formula & symmetry & system & theory & remark & result \\
\hline
rhombohedral Zn2Au4YMg & R-3m, #166 & - & MACE-MPA-0 (machine-learned potential) & - & shear modulus (Hill average) 17.40 GPa; Young's modulus (Hill average) 48.30 GPa; elastic constant C11 130.0 GPa; elastic constant C12 74.33 GPa; elastic constant C13 64.04 GPa; elastic constant C33 63.13 GPa \\
1T-TiTe2 & P-3m1, #164 & - & optB88-vdW & - & density of states within about 0.4 eV of the Fermi level 0.556 states/eV per atom \\
orthorhombic ordered Cd0.75Zn0.25Se & Amm2, #38 & neutral vacancy on the Se sublattice (next to 2 Cd and 2 Zn), 32-atom supercell, referenced to the pure elements & r2SCAN+D4 & - & formation energy 3.31 eV \\
InAl3P2As2 & R3m & (11-20) surface, 6.0 Å film & MACE-MPA-0+D3(BJ) (machine-learned potential) & - & surface energy 0.88 J/m² \\
monoclinic WTaO4 & Cm, #8 & - & r2SCAN+D3(BJ) & - & formation energy -2.27 eV per atom \\
orthorhombic ordered InP0.2As0.8 & Imm2, #44 & - & PBEsol & - & lowest optical phonon at the zone centre (negative if imaginary) 44.23 cm⁻¹ \\
tetragonal Zn3AuIr2(110) & P4/mmm, #123 & film thickness 6.5 Å & r2SCAN & - & work function 4.97 eV \\
tetragonal PdLaGe2Si(100) & I4mm, #107 & film thickness 6.7 Å & r2SCAN+D3(BJ)-ATM & - & work function 3.95 eV \\
trigonal ZnCu8La3 & P3m1, #156 & - & r2SCAN & - & lattice constant a 5.260 Å; lattice constant c 8.580 Å \\
UNi4Zn & F-43m & neutral U-on-Zn antisite, 24-atom cell & optB86b-vdW & - & density of states within about 0.4 eV of the Fermi level 1.421 states/eV per atom; spin polarisation near the Fermi level 22.73 %; net spin moment of the cell 5.28 μB; largest spin moment on one atom 1.722 μB \\
ScRh3 & Pm-3m & (311) surface, 7.0 Å film & HISS & - & density of states within about 0.2 eV of the Fermi level 0.547 states/eV per atom \\
NbVB & I4/mmm & (100) surface, 6.6 Å film & r2SCAN & - & surface energy 3.40 J/m² \\
orthorhombic V2CaO5 & Pmmn, #59 & substitutional W impurity at the vanadium site, 1 out of 8 & DD-RSH-CAM & doubtful: the run may have ended in a false, metastable or unconverged electronic or spin state & calculated widest gap near the Fermi level 1.688 eV; calculated gap between filled and empty levels 0.000 eV; net spin moment of the cell 0.000 μB; largest spin moment on one atom 1.110 μB \\
Mg2RuFeO6 & R3 & neutral Mg vacancy (site 1 of 2), 40-atom cell, from the pure elements & r2SCAN & doubtful: the cells may be in different spin or electronic states, so their differences needn't come from the stated change & formation energy 6.27 eV \\
orthorhombic Al2SrS4 & Cccm, #66 & neutral interstitial O atom, 28-atom supercell, referenced to the pure elements & SevenNet-0 (machine-learned potential) & - & formation energy -0.86 eV \\
monoclinic Al5GaP3As3 & Pm, #6 & neutral Ga-on-Al antisite defect (site 2 of 5), simulation box of 24 atoms & r2SCAN & - & calculated widest gap near the Fermi level 1.672 eV; calculated gap between filled and empty levels 1.672 eV \\
cubic RhMoTaTi(110) & F-43m, #216 & film thickness 4.4 Å & r2SCAN & - & calculated band gap 0.00 eV \\
tetragonal CoMgB & P4/nmm, #129 & neutral Co-on-B antisite defect, simulation box of 24 atoms & r2SCAN & - & density of states within about 0.4 eV of the Fermi level 0.422 states/eV per atom; spin polarisation near the Fermi level -33.96 %; net spin moment of the cell 3.18 μB; largest spin moment on one atom 1.830 μB \\
cubic Fe3Si & Fm-3m, #225 & substitutional Cu impurity at the Si site, Cu doping level: 25% & HSE03 & - & density of states within about 0.4 eV of the Fermi level 0.484 states/eV per atom; spin polarisation near the Fermi level -50.17 %; net spin moment of the cell 34.12 μB; largest spin moment on one atom 3.045 μB \\
hexagonal SnAuHf4N2(11-20) & P-6m2, #187 & film thickness 4.8 Å & optPBE-vdW & doubtful: it includes the strain energy of another functional's geometry & surface energy 1.70 J/m² \\
tetragonal Zn3Ni4Fe & P4/mmm, #123 & - & r2SCAN+rVV10 & - & formation energy -0.20 eV per atom \\
CdBr2 & - & substitutional Zn impurity at the Cd site in a sheet, 1 out of 12 & SG4 & - & calculated widest gap near the Fermi level 3.391 eV; calculated gap between filled and empty levels 3.391 eV \\
BaIrO2 & Cmcm & - & r2SCAN & - & volume 17.2 Å³ per atom \\
tetragonal Ga5CoRh4 & P4/mmm, #123 & - & PET-OMat-S (machine-learned potential) & - & elastic constant C44 69.85 GPa; Poisson's ratio (Hill average) 0.344; longitudinal speed of sound in a polycrystal 5.030 km/s; transverse speed of sound in a polycrystal 2.454 km/s; elastic Debye temperature 343.6 K \\